Task: estimate the HSE06 on r2SCAN+rVV10 geometries result for a freestanding (010)-oriented monoclinic HfO2 (P21/c) thin film with a thickness of 6 cation layers (bare) (remark: not checked against measurements; the k-mesh can miss a band edge).
Answer: depth of the bulk conduction band minimum below the mean vacuum level of the two faces 3.37 eV

Q: What does one-shot HSE06 on r2SCAN+rVV10 orbitals and geometries give for a Pca2_1 ZrO2 (111) slab in vacuum (5 cation layers) (polar axis c, with 4 × (O added as a peroxide) on each face per 46 Å² cell) (remark: not checked against measurements; the k-mesh can miss a band edge)?
A: The electron affinity from the bulk CBM at the positive polar surface is 2.49 eV and the electron affinity of the P− face measured from the bulk E_C is 3.71 eV.